compound & symmetry & system & theory & remark & volume [Å3/atom] \\
\hline
Pb6S2SeTe3 & Pmmm & -1.5% biaxial strain in the (001) plane & r²SCAN & - & 30.9 \\
Fe2CoNi & P4/mmm & -3% biaxial strain in the (110) plane & EAM (force field) & doubtful: it relaxed to a cell whose proportions differ from the given one's by over 8% & 11.0 \\
Al1 Y1 Zn1 & P6₃/mmc, No. 194 & -1.2% biaxial strain in the (0001) plane & r²SCAN & - & 20.4 \\
As1 Ge1 Sc4 Te2 & P2/m, No. 10 & - & GGA-PBEsol & - & 22.2 \\